bixbyite Sc<sub>2</sub>O<sub>3</sub>, Cl hopping between interstitial positions, path: the lowest for long-range travel, charge +1
functional: DFT-r2SCAN
remark: a rival form or path lies close; it may have changed its form; not checked against measurements
minimum hopping barrier among orientations at ε<sub>biaxial</sub> = -2% in the (001) plane: 1.575 eV